First-principles data

- AgErTe2 [R-3m]: r²SCAN (remark: doubtful: the cell isn't fully relaxed) magnetization M 0.74 μB/atom